Calculated properties

According to derived from HSE06, and from the study of self-trapping (r2SCAN, with the carrier's self-interaction removed), with any spin-orbit correction, erbium(III) phosphate (I41/amd, no. 141) (remark: 4f levels left out) has a calculated band gap (including any spin-orbit correction) minus the self-trapped hole level depth of 6.44 eV. At the derived from HSE06, and from the study of self-trapping (r2SCAN, with the carrier's self-interaction removed), with any spin-orbit correction level, Li2 O9 Zr4 (P-3c1, no. 165) shows a calculated band gap (including any spin-orbit correction) minus the self-trapped hole level depth of 4.11 eV. According to derived from HSE06, and from the study of self-trapping (r2SCAN, with the carrier's self-interaction removed), with any spin-orbit correction, praseodymium(III) phosphate (I41/amd, no. 141) (remark: 4f levels left out) has a calculated band gap (including any spin-orbit correction) minus the self-trapped hole level depth of 5.58 eV. At the derived from HSE06, and from the study of self-trapping (r2SCAN, with the carrier's self-interaction removed), with any spin-orbit correction level, Mg4 Nb2 O9 (P-3c1, no. 165) shows a calculated band gap (including any spin-orbit correction) minus the self-trapped hole level depth of 3.06 eV.